Computed values

When BaAgAlF₆ (P312) (under an applied pressure of 1.5 GPa) is calculated with HSE06+BSE, the electron–hole binding energy of the lowest direct excitonic state is 2.401 eV, the 589 nm reflectivity is 4.501 % and the RI at 589 nm is 1.539.
When CuPt-ordered InAs₀.₅Sb₀.₅ (R3m) (under an applied pressure of 2 GPa) is calculated with r2SCAN, the volume change is -3.661 %.